Computed values

HSE12 predicts that a Sb_{Se} center (site 2 of 4) in orthorhombic InGa3Se4 (No. 25) (substituted fraction x = 1/16) has a computed E_gap (HOMO-LUMO) of 0.000 eV.
CAM-B3LYP predicts that a Pd_{Y} center in thortveitite-type yttrium disilicate (substituted fraction x = 1/6) has a computed E_gap (HOMO-LUMO) of 5.697 eV, a net μ_spin per cell of 1 μB and a max. atomic spin moment ms of 0.661 μB.
r2SCANh predicts that trigonal Bi3Te2S (No. 164) has a computed E_gap (HOMO-LUMO) of 0.157 eV.
HSE06 gives a C_{Se} center in ZnSe (zinc selenide) (6.25% C-doped) a computed E_gap (HOMO-LUMO) of 0.000 eV.